Relaxed structures from a DFT study of these cases:
- C on O's site with added H near the interface of amorphous HfO2 on amorphous InGaZnO4
- C on O's site near the interface of amorphous HfO2 on amorphous InGaZnO4

They can include metastable forms and reference structures, such as a clean host or a free molecule. Learned potentials proposed many of the starting structures, and made any amorphous part.

A periodic cell (CGa20HHf40In20O159Zn20, charge +1), relaxed in r2SCAN:
261
Lattice="11 0 0 0 11 0 0 0 26.3517" pbc="T T T"
O 7.95 1.09 0.077
O 6.074 8.386 0.111
In 1.9 9.347 0.085
O 4.423 5.677 0.433
O 5.249 0.108 0.483
Ga 0.891 4.402 0.704
O 3.478 8.217 0.7
C 10.527 5.813 0.801
In 9.718 1.985 0.891
Zn 5.248 2.055 1.041
O 0.146 7.245 1.145
Zn 6.96 7.506 1.634
O 7.572 9.804 1.557
O 7.186 5.455 1.708
O 0.759 10.016 1.746
In 4.897 9.566 1.812
In 1.861 0.956 1.878
In 9.643 9.497 1.887
O 0.646 2.757 1.96
Zn 7.305 0.657 2.085
Ga 9.044 5.589 2.059
O 3.651 2.098 2.222
H 8.058 3.271 2.196
O 1.956 5.212 2.204
In 3.69 6.548 2.189
O 6.728 2.538 2.327
O 8.745 7.507 2.435
O 9.009 3.568 2.476
O 9.318 0.731 2.657
Ga 0.783 6.591 2.786
O 5.345 7.753 2.831
O 3.192 10.399 2.794
Zn 3.073 3.708 3.007
Zn 6.261 4.292 3.073
O 2.045 7.785 3.15
O 5.86 10.915 3.402
O 4.546 4.896 3.569
Ga 1.617 9.554 3.555
Zn 4.183 0.87 3.729
O 10.431 5.762 3.734
In 0.214 3.755 3.787
O 10.388 9.192 3.937
O 1.196 0.564 4.025
Zn 8.256 2.399 4.177
In 10.193 0.242 4.595
O 7.566 5.968 4.584
In 9.06 7.554 4.567
O 2.042 3.841 4.694
In 5.725 7.184 4.814
Ga 6.81 10.37 4.848
O 3.618 6.799 5.027
O 7.256 8.647 5.02
O 10.112 2.664 5.144
O 6.75 3.271 5.067
O 8.184 0.638 5.257
O 3.729 1.645 5.412
O 2.074 9.432 5.42
In 3.617 4.809 5.652
Ga 7.206 4.813 5.969
In 2.004 0.586 6.084
Zn 5.39 2.131 6.104
Ga 2.973 8.024 6.182
O 5.974 0.078 6.346
O 5.585 5.579 6.406
O 9.885 7.508 6.491
O 10.963 10.725 6.496
O 4.749 8.463 6.731
Zn 0.356 8.782 6.816
Ga 10.597 3.063 6.93
Ga 7.705 0.939 7.132
O 0.052 4.77 7.413
O 8.326 4.876 7.421
O 1.782 7.443 7.437
Ga 4.863 10.136 7.494
O 0.97 1.927 7.572
O 3.212 4.472 7.65
Ga 9.737 6.094 7.614
O 6.451 2.242 7.71
O 9.171 2.155 7.739
O 3.119 10.691 7.708
Zn 5.541 6.975 7.781
O 8.47 10.565 8.075
Zn 1.696 5.622 8.163
In 10.396 0.404 8.452
O 7.204 7.249 8.703
O 0.567 9.546 8.84
In 7.786 3.455 8.949
O 5.759 10.413 9.044
Zn 2.011 2.294 9.134
Ga 4.178 4.525 9.309
O 4.497 6.43 9.29
O 10.264 6.683 9.336
In 7.555 9.174 9.279
Ga 2.356 9.986 9.273
Zn 5.485 1.383 9.457
O 3.924 2.657 9.545
O 6.083 4.459 10.03
O 3.643 8.903 9.993
O 2.374 5.413 10.132
Ga 10.883 8.349 10.094
O 2.121 0.475 10.265
O 7.167 1.942 10.281
O 10.076 0.95 10.41
O 9.042 3.969 10.561
In 6.324 6.577 10.583
Ga 3.146 7.147 10.568
O 9.258 9.042 10.62
Ga 9.628 5.696 10.784
O 1.335 2.765 10.922
O 1.394 7.933 11.071
O 6.469 8.759 11.093
Ga 4.909 9.834 11.114
O 5.041 0.661 11.31
In 8.304 0.631 11.369
Zn 0.635 0.624 11.56
In 3.366 1.83 11.56
Ga 1.696 4.406 11.646
O 8.181 6.431 11.626
Zn 6.716 3.305 11.717
O 10.995 5.22 11.908
O 4.538 6.747 11.896
O 3.506 3.917 12.103
In 9.846 3.223 12.43
O 0.26 9.954 12.546
In 8.58 8.446 12.576
O 4.209 9.403 12.782
O 7.92 2.163 12.878
Ga 4.447 5.221 12.893
Ga 1.058 8.343 12.964
O 8.03 10.493 13.028
O 6.175 4.523 13.137
O 10.777 1.566 13.19
O 2.632 1.007 13.313
O 2.014 6.703 13.428
O 10.392 7.491 13.351
Zn 5.508 8.243 13.479
O 1.199 3.922 13.574
Zn 7.755 5.78 13.697
O 7.206 7.612 13.843
O 9.39 4.597 13.966
Zn 10.296 10.722 13.963
Hf 0.226 5.728 14.107
Zn 3.285 10.329 14.156
Hf 1.439 2.129 14.459
Hf 7.421 0.965 14.618
O 4.25 5.516 14.716
O 1.848 8.869 14.725
O 5.656 2.256 15.061
Hf 2.989 7.147 15.253
O 4.712 8.222 15.316
Hf 5.669 4.235 15.389
O 8.975 10.878 15.377
O 0.679 0.322 15.502
O 7.344 5.203 15.65
O 8.436 2.357 15.7
O 6.097 10.838 15.726
O 2.889 2.621 15.837
O 1.645 5.666 15.801
O 0.099 2.798 15.917
O 10.193 6.024 15.884
O 3.358 10.741 16.057
Hf 9.19 4.269 16.165
Hf 4.536 1.267 16.527
Hf 10.006 1.162 16.557
Hf 1.316 9.749 16.71
Hf 5.847 9.047 16.764
O 7.521 8.046 16.916
O 2.401 7.867 17.12
O 10.803 8.276 17.104
O 5.393 4.284 17.322
Hf 0.59 6.424 17.404
Hf 1.774 3.361 17.467
O 10.888 4.347 17.631
O 10.498 10.617 17.808
O 8.306 4.622 17.924
O 5.092 7.423 17.899
O 5.879 1.486 18.04
Hf 6.758 6.123 18.116
Hf 9.047 8.769 18.121
O 9.328 1.978 18.282
O 3.486 2.281 18.256
O 2.26 10.281 18.35
O 2.115 5.159 18.523
O 5.116 9.943 18.513
O 7.966 10.414 18.546
O 1.035 2.005 18.664
Hf 3.56 8.52 18.994
Hf 5.248 3.228 19.139
O 8.121 7.204 19.188
Hf 9.823 3.768 19.266
O 10.59 6.167 19.277
Hf 9.688 0.42 19.635
Hf 6.332 0.264 19.739
Hf 2.571 0.862 19.675
O 5.826 5.321 19.663
O 1.688 7.797 19.676
O 9.988 8.991 19.956
O 6.86 2.544 20.191
Hf 1.374 5.781 20.324
O 4.58 1.288 20.375
O 8.616 4.788 20.459
O 0.529 0.187 20.615
O 4.287 7.627 20.648
O 3.02 9.949 20.61
O 9.705 2.213 20.738
O 0.411 4.059 20.706
O 4.159 3.841 20.753
O 8.129 0.173 20.923
Hf 9.26 6.679 20.875
Hf 0.805 9.132 21.014
O 2.284 2.01 21.388
O 6.004 9.933 21.449
Hf 4.673 5.724 21.516
O 0.167 7.047 21.695
Hf 7.591 3.586 21.756
Hf 0.388 2.266 21.855
O 2.563 5.926 21.929
O 7.945 7.838 21.863
O 6.481 5.226 22.237
Hf 4.193 9.255 22.236
Hf 4.151 2.359 22.291
Hf 7.92 9.788 22.399
O 2.095 8.704 22.59
O 10.097 9.542 22.595
O 8.885 5.531 22.776
O 4.061 0.247 22.854
O 6.195 2.47 22.9
O 5.069 7.439 23.103
O 8.793 2.839 23.24
O 4.146 4.301 23.177
Hf 1.587 6.947 23.375
O 0.611 0.841 23.451
O 0.461 3.425 23.508
Hf 7.214 6.727 23.51
O 8.549 0.119 24.042
O 7.26 8.787 24.122
O 3.274 2.164 24.293
Hf 9.686 4.43 24.315
O 0.041 6.088 24.352
Hf 10.434 10.444 24.363
O 6.159 0.329 24.577
Hf 7.361 2.022 24.567
O 3.912 9.31 24.596
O 2.947 6.335 24.715
Hf 4.174 0.299 24.871
O 5.87 5.835 24.853
O 0.663 8.682 24.91
Hf 1.222 2.119 24.974
Hf 3.995 4.334 25.141
O 8.475 6.416 25.123
Hf 4.591 7.416 25.304
O 8.142 3.722 25.492
Hf 10.135 7.308 25.654
O 5.535 3.058 25.756
Hf 7.281 10.04 25.799
O 10.926 0.766 25.947
O 10.695 3.322 25.899
O 2.258 3.697 26.039
O 9.337 9.287 25.993
O 2.461 0.427 26.156
Zn 6.741 4.822 26.277

A periodic cell (CGa20HHf40In20O159Zn20, charge +2, net moment 1 μB), relaxed in r2SCAN:
261
Lattice="11 0 0 0 11 0 0 0 26.3517" pbc="T T T"
O 7.801 1.027 0.045
O 6.001 8.371 0.031
In 1.724 9.232 0.137
O 5.17 0.021 0.42
O 4.266 5.692 0.447
O 3.41 8.207 0.662
In 9.426 2.271 0.814
H 9.89 5.753 0.754
Zn 5.258 1.939 0.947
Ga 1.213 4.136 0.92
O 0.237 7.791 0.882
O 8.735 7.446 1.192
Zn 6.701 7.157 1.346
O 7.571 9.741 1.523
C 9.368 6.307 1.563
In 1.954 0.94 1.804
O 6.797 5.218 1.809
In 4.88 9.46 1.756
In 9.669 9.811 1.755
O 0.763 10.208 1.779
Zn 7.245 0.544 2.064
O 1.52 5.453 2.089
O 3.76 2.01 2.246
In 3.467 6.49 2.231
O 6.667 2.357 2.35
O 1.033 2.813 2.254
Ga 0.433 6.913 2.542
O 9.297 0.854 2.562
O 5.314 7.611 2.733
O 9.252 3.577 2.773
Ga 8.4 5.198 2.776
O 3.252 10.355 2.772
Zn 5.78 3.9 2.986
O 1.9 7.845 3.08
Zn 2.88 3.218 3.435
O 5.882 10.71 3.407
O 4.202 4.739 3.523
Ga 1.708 9.608 3.564
Zn 4.289 0.739 3.729
O 10.112 9.238 3.784
Zn 8.124 2.352 3.906
In 0.102 4.023 3.885
O 1.252 0.508 4.049
O 10.587 6.13 4.03
O 7.804 5.925 4.429
In 10.223 0.381 4.556
In 5.695 7.299 4.746
In 9.216 7.622 4.774
O 1.879 3.918 4.914
O 3.602 6.878 4.91
Ga 6.893 10.336 4.863
O 6.686 3.306 4.957
O 7.32 8.585 5.01
O 8.186 0.682 5.193
O 10.224 2.63 5.186
O 3.711 1.705 5.292
O 2.08 9.432 5.437
In 3.565 4.923 5.625
Ga 7.243 4.802 5.86
In 2.004 0.599 6.095
Zn 5.364 2.144 6.077
O 5.682 5.724 6.208
Ga 2.99 8.032 6.173
O 5.974 0.089 6.291
O 10.952 10.726 6.464
O 9.874 7.609 6.711
O 4.783 8.466 6.681
Ga 10.667 3.057 6.932
Zn 0.422 8.812 6.901
Ga 7.741 0.998 7.085
O 8.314 4.904 7.347
O 1.835 7.422 7.435
O 0.052 4.768 7.491
Ga 4.894 10.141 7.467
O 1.007 1.902 7.61
O 6.467 2.285 7.641
O 3.314 4.536 7.618
O 9.195 2.182 7.744
Ga 9.739 6.091 7.694
Zn 5.595 6.97 7.748
O 3.15 10.706 7.693
O 8.467 10.586 8.01
Zn 1.724 5.6 8.177
In 10.393 0.404 8.436
O 7.242 7.258 8.689
In 7.807 3.475 8.92
O 0.607 9.56 8.852
O 5.785 10.433 9.009
Zn 2.028 2.271 9.179
Ga 4.216 4.539 9.315
O 4.537 6.452 9.262
In 7.583 9.197 9.251
Ga 2.398 10.008 9.278
Zn 5.497 1.391 9.448
O 10.291 6.679 9.396
O 3.945 2.671 9.541
O 6.112 4.48 10.011
O 3.678 8.912 9.982
O 2.417 5.407 10.128
Ga 10.908 8.363 10.115
O 7.182 1.956 10.243
O 2.163 0.476 10.293
O 10.093 0.941 10.399
O 9.01 3.987 10.587
In 6.345 6.605 10.573
Ga 3.174 7.157 10.554
O 9.275 9.061 10.602
Ga 9.634 5.702 10.831
O 1.359 2.76 10.951
O 1.427 7.937 11.077
O 6.498 8.782 11.072
Ga 4.931 9.836 11.125
O 5.071 0.662 11.303
In 8.309 0.653 11.356
Zn 0.647 0.619 11.563
In 3.404 1.836 11.586
O 8.183 6.452 11.642
Zn 6.773 3.352 11.695
Ga 1.721 4.406 11.662
O 0.01 5.198 11.924
O 4.556 6.751 11.879
O 3.529 3.923 12.114
In 9.856 3.228 12.45
In 8.592 8.463 12.566
O 0.264 9.947 12.55
O 4.227 9.403 12.787
O 7.924 2.174 12.87
Ga 4.475 5.233 12.89
Ga 1.066 8.335 12.972
O 8.063 10.512 13.023
O 6.202 4.542 13.142
O 10.781 1.559 13.189
O 2.647 1.006 13.326
O 10.4 7.478 13.339
O 2.02 6.692 13.443
Zn 5.525 8.259 13.504
O 1.21 3.917 13.593
Zn 7.766 5.807 13.723
O 7.225 7.641 13.855
O 9.392 4.603 13.983
Zn 10.276 10.724 13.955
Hf 0.233 5.721 14.124
Zn 3.285 10.317 14.157
Hf 1.434 2.118 14.463
Hf 7.42 0.975 14.619
O 4.261 5.516 14.715
O 1.849 8.86 14.733
O 5.654 2.262 15.052
Hf 2.991 7.133 15.265
O 4.708 8.218 15.325
Hf 5.68 4.239 15.387
O 8.969 10.891 15.387
O 0.664 0.32 15.514
O 8.428 2.368 15.713
O 7.346 5.218 15.679
O 6.089 10.837 15.713
O 2.881 2.619 15.838
O 1.649 5.655 15.829
O 0.094 2.802 15.924
O 10.197 6.029 15.899
O 3.351 10.732 16.058
Hf 9.189 4.277 16.186
Hf 4.516 1.271 16.505
Hf 9.998 1.169 16.573
Hf 1.306 9.743 16.704
Hf 5.838 9.054 16.766
O 7.511 8.058 16.917
O 2.398 7.862 17.131
O 10.798 8.278 17.119
O 5.382 4.286 17.322
Hf 0.587 6.427 17.428
Hf 1.76 3.369 17.463
O 10.877 4.353 17.643
O 10.473 10.621 17.832
O 5.082 7.414 17.908
O 5.842 1.472 18.024
O 8.305 4.627 17.96
Hf 6.742 6.12 18.126
Hf 9.034 8.774 18.123
O 9.328 2.004 18.305
O 3.461 2.286 18.253
O 2.245 10.274 18.345
O 2.108 5.152 18.548
O 5.098 9.924 18.524
O 7.95 10.419 18.548
O 1.016 2.008 18.66
Hf 3.544 8.504 18.99
Hf 5.212 3.22 19.121
O 8.105 7.201 19.181
Hf 9.81 3.814 19.291
O 10.578 6.137 19.308
Hf 9.66 0.449 19.639
Hf 6.299 0.258 19.724
Hf 2.533 0.858 19.661
O 5.832 5.299 19.688
O 1.661 7.782 19.671
O 9.971 8.922 19.975
O 6.83 2.499 20.146
Hf 1.381 5.789 20.347
O 4.539 1.268 20.364
O 8.62 4.809 20.539
O 0.503 0.195 20.606
O 2.972 9.922 20.606
O 0.405 4.071 20.747
O 4.259 7.6 20.664
O 9.665 2.237 20.785
O 4.154 3.83 20.76
O 8.097 0.17 20.909
Hf 9.243 6.736 20.888
Hf 0.803 9.138 21.007
O 2.251 2.027 21.369
Hf 4.67 5.698 21.545
O 5.969 9.93 21.46
Hf 7.537 3.541 21.704
O 0.152 7.051 21.735
O 7.853 7.841 21.848
Hf 0.372 2.316 21.863
O 2.539 5.927 21.969
Hf 4.156 9.206 22.223
Hf 4.121 2.316 22.271
O 6.504 5.194 22.278
Hf 7.87 9.794 22.375
O 2.068 8.673 22.588
O 10.044 9.624 22.554
O 3.989 0.201 22.812
O 8.974 5.71 22.843
O 6.16 2.394 22.852
O 5.125 7.404 23.132
O 4.164 4.276 23.177
O 8.68 3.008 23.29
O 0.659 0.902 23.44
Hf 1.485 6.954 23.41
Hf 7.225 6.702 23.54
O 0.382 3.465 23.594
O 8.495 0.236 23.927
O 7.5 8.711 24.197
O 3.261 2.12 24.253
Hf 10.394 10.57 24.282
Hf 9.671 4.546 24.383
O 6.096 0.245 24.505
Hf 7.317 1.954 24.517
O 3.878 9.237 24.514
O 0.015 6.17 24.638
O 2.904 6.275 24.66
Hf 4.082 0.215 24.818
O 0.52 8.784 24.785
O 5.86 5.778 24.935
Hf 1.216 2.177 24.981
Hf 4.064 4.316 25.135
O 8.461 6.198 25.227
Hf 4.489 7.372 25.29
O 5.601 3.023 25.716
O 8.306 3.518 25.701
Hf 9.949 7.571 25.699
Hf 7.212 10.038 25.788
O 10.739 1.087 25.884
O 9.343 9.571 25.919
O 2.332 0.353 26.064
O 2.443 3.507 26.119
O 10.802 3.718 26.188
Zn 6.845 4.689 26.257

A periodic cell (CGa20HHf40In20O159Zn20, charge +2, net moment 1 μB), relaxed in r2SCAN:
261
Lattice="11 0 0 0 11 0 0 0 26.3517" pbc="T T T"
O 7.86 1.046 0.086
O 6.098 8.346 0.114
O 4.495 5.658 0.409
O 5.207 0.028 0.477
H 9.685 5.661 0.594
In 9.519 2.233 0.842
Ga 1.002 4.375 0.771
O 3.471 8.198 0.751
O 0.09 7.151 0.946
Zn 5.268 1.97 1.03
C 10.7 5.848 1.011
O 7.591 9.752 1.595
Zn 7.065 7.54 1.667
O 0.8 9.921 1.683
O 0.763 2.703 1.811
O 7.277 5.437 1.785
In 1.836 0.873 1.859
In 4.839 9.542 1.857
In 9.678 9.583 1.891
Zn 7.315 0.591 2.105
O 2.127 5.117 2.138
In 3.711 6.536 2.124
O 3.654 2.004 2.22
O 6.655 2.385 2.395
O 8.853 7.504 2.473
O 9.349 0.763 2.626
O 9.303 3.611 2.702
Ga 8.937 5.511 2.778
O 5.38 7.71 2.805
Zn 3.148 3.651 2.927
Zn 6.25 4.179 2.919
O 3.078 10.354 2.875
O 1.959 7.53 3.153
O 5.784 10.811 3.419
Ga 1.552 9.282 3.468
O 4.585 4.815 3.574
Ga 1.224 5.953 3.621
Zn 4.163 0.846 3.766
In 0.228 3.184 3.771
Zn 8.164 2.446 3.941
O 10.521 9.313 3.929
O 10.45 5.839 3.989
O 1.091 1.109 4.097
O 7.798 5.917 4.468
O 1.84 4.381 4.569
In 9.23 7.671 4.611
In 10.169 0.319 4.653
In 5.793 7.204 4.773
Ga 6.798 10.357 4.862
O 3.652 6.79 5.004
O 7.329 8.641 5
O 6.763 3.28 5.051
O 8.141 0.648 5.222
O 10.009 2.639 5.301
O 2.073 9.47 5.311
O 3.671 1.859 5.352
In 3.753 4.783 5.603
Ga 7.335 4.803 5.887
In 1.991 0.642 6.065
Zn 5.397 2.165 6.069
Ga 3.007 8.074 6.116
O 5.904 0.126 6.292
O 5.742 5.675 6.29
O 10.998 10.737 6.505
O 9.897 7.59 6.573
O 4.782 8.491 6.67
Zn 0.398 8.817 6.885
Ga 10.562 3.122 7.006
Ga 7.718 0.995 7.103
O 8.366 4.888 7.404
O 1.829 7.477 7.376
O 0.071 4.813 7.487
Ga 4.86 10.153 7.472
O 0.964 1.968 7.58
O 3.298 4.513 7.573
Ga 9.748 6.135 7.65
O 6.442 2.261 7.696
Zn 5.574 6.996 7.744
O 3.098 10.683 7.652
O 9.157 2.175 7.82
O 8.464 10.583 8.018
Zn 1.755 5.646 8.097
In 10.385 0.421 8.46
O 7.222 7.275 8.69
O 0.568 9.558 8.858
In 7.764 3.483 8.953
O 5.759 10.436 9.011
Zn 1.991 2.303 9.151
O 4.508 6.456 9.241
Ga 4.193 4.544 9.293
In 7.56 9.207 9.261
Ga 2.36 10.011 9.255
Zn 5.478 1.401 9.446
O 10.246 6.72 9.372
O 3.911 2.683 9.529
O 6.079 4.487 10.018
O 3.642 8.92 9.967
O 2.396 5.412 10.087
Ga 10.877 8.376 10.128
O 2.122 0.493 10.252
O 7.151 1.962 10.289
O 10.078 0.952 10.421
Ga 3.151 7.159 10.535
O 9.005 3.99 10.591
In 6.326 6.608 10.563
O 9.248 9.083 10.624
Ga 9.617 5.712 10.803
O 1.326 2.775 10.935
O 1.403 7.929 11.072
O 6.464 8.784 11.073
Ga 4.897 9.841 11.112
O 5.022 0.666 11.288
In 8.297 0.648 11.37
Zn 0.639 0.617 11.565
In 3.366 1.851 11.559
Ga 1.695 4.426 11.63
O 8.168 6.456 11.633
Zn 6.745 3.333 11.723
O 10.997 5.227 11.906
O 4.534 6.752 11.863
O 3.494 3.936 12.103
In 9.856 3.227 12.437
O 0.263 9.944 12.545
In 8.571 8.459 12.575
O 4.2 9.399 12.777
O 7.923 2.169 12.887
Ga 4.45 5.238 12.879
Ga 1.058 8.329 12.966
O 8.026 10.503 13.03
O 6.178 4.541 13.14
O 10.767 1.554 13.192
O 2.621 1.006 13.301
O 10.385 7.487 13.349
O 2.01 6.689 13.432
Zn 5.507 8.261 13.486
O 1.174 3.914 13.574
Zn 7.756 5.799 13.715
O 7.2 7.628 13.855
O 9.377 4.599 13.976
Zn 10.286 10.713 13.959
Hf 0.216 5.721 14.113
Zn 3.265 10.324 14.143
Hf 1.424 2.123 14.451
Hf 7.419 0.963 14.617
O 4.247 5.513 14.707
O 1.84 8.855 14.73
O 5.65 2.253 15.04
Hf 2.983 7.131 15.255
O 4.702 8.214 15.317
Hf 5.666 4.232 15.372
O 8.971 10.877 15.382
O 0.667 0.312 15.509
O 8.429 2.355 15.715
O 7.333 5.211 15.686
O 6.085 10.829 15.715
O 2.875 2.615 15.826
O 1.636 5.652 15.808
O 0.091 2.792 15.92
O 10.184 6.016 15.896
O 3.344 10.731 16.046
Hf 9.182 4.262 16.182
Hf 4.519 1.262 16.494
Hf 10.001 1.155 16.566
Hf 1.307 9.732 16.701
Hf 5.84 9.04 16.756
O 7.514 8.041 16.917
O 2.396 7.848 17.125
O 10.798 8.263 17.115
O 5.366 4.263 17.305
Hf 0.583 6.41 17.41
Hf 1.756 3.347 17.456
O 10.874 4.336 17.64
O 10.48 10.602 17.825
O 5.084 7.4 17.896
O 5.85 1.461 18.015
O 8.301 4.611 17.961
Hf 6.757 6.111 18.098
Hf 9.04 8.755 18.125
O 3.466 2.268 18.242
O 9.329 1.987 18.295
O 2.261 10.248 18.341
O 2.109 5.143 18.524
O 5.106 9.912 18.516
O 1.025 1.968 18.642
O 7.962 10.402 18.553
Hf 3.555 8.488 18.983
Hf 5.219 3.202 19.098
O 8.111 7.179 19.177
Hf 9.809 3.794 19.291
O 10.583 6.133 19.299
Hf 9.671 0.435 19.629
Hf 2.553 0.838 19.646
Hf 6.313 0.246 19.723
O 5.836 5.278 19.657
O 1.685 7.774 19.682
O 9.982 8.899 19.983
O 6.838 2.498 20.14
Hf 1.374 5.764 20.322
O 4.553 1.26 20.36
O 0.506 0.165 20.611
O 8.649 4.799 20.563
O 2.991 9.916 20.608
O 4.155 3.821 20.739
O 0.433 4.03 20.697
O 4.291 7.599 20.663
O 9.68 2.215 20.762
O 8.113 0.174 20.91
Hf 9.255 6.741 20.89
Hf 0.809 9.111 21.023
O 2.272 1.988 21.358
O 5.979 9.945 21.444
Hf 4.683 5.679 21.492
Hf 7.51 3.548 21.698
O 0.177 7.036 21.723
Hf 0.386 2.261 21.836
O 7.868 7.874 21.828
O 2.568 5.892 21.935
O 6.503 5.238 22.237
Hf 4.18 9.235 22.208
Hf 4.119 2.329 22.267
Hf 7.901 9.816 22.393
O 2.103 8.66 22.605
O 10.052 9.576 22.61
O 4.025 0.199 22.861
O 6.151 2.406 22.864
O 8.946 5.741 22.863
O 4.177 4.287 23.159
O 5.103 7.514 23.177
O 8.672 2.969 23.255
Hf 1.588 6.902 23.375
O 0.622 0.883 23.455
O 0.388 3.448 23.489
Hf 7.23 6.758 23.514
O 8.516 0.223 23.993
O 3.237 2.156 24.243
O 7.399 8.772 24.166
Hf 9.686 4.451 24.302
Hf 10.385 10.565 24.352
O 0.058 6.114 24.495
O 6.129 0.257 24.552
Hf 7.284 2.009 24.576
O 2.97 6.338 24.713
O 3.783 9.316 24.733
O 5.912 5.787 24.839
Hf 4.142 0.327 24.862
O 0.591 8.759 24.862
Hf 1.192 2.186 24.999
Hf 4.082 4.3 25.126
O 8.459 6.36 25.264
Hf 4.604 7.393 25.32
O 8.224 3.616 25.638
Hf 10.079 7.483 25.598
O 5.522 2.898 25.684
Hf 7.231 10.034 25.826
O 10.793 0.932 25.921
O 10.738 3.503 25.912
O 2.317 3.726 25.991
O 9.325 9.379 25.991
O 2.39 0.467 26.124
Zn 6.989 5.007 26.27
In 1.988 9.346 26.279
